{"compound": "amorphous ternary oxide containing indium and gallium in a mole ratio of 1 to 1", "system": "In atom (with a share of the trapped electrons; neighbours O at 2.09, 2.11, 2.40 and 2.40 Å; nearest metal In at 2.80 Å; 2.63 Å from the defect) at interstitial H (charge -1; as a hydroxyl; nearest metals In at 2.5 Å, In at 2.5 Å, In at 2.6 Å, In at 2.8 Å and Ga at 3.0 Å)", "method": "LAK ΔSCF on r²SCAN geometries", "remark": "not checked against measurements; a learned potential made the glass; metals trap two of the electrons, and in HSE06 such forms are almost never as stable as charge +1; includes a lasting rearrangement of the glass; without the cell's charged background, about 0.2 eV higher per unit of positive charge", "In 3d core-level shift (CLS) from the mean In binding energy in the pristine film [eV]": -0.06}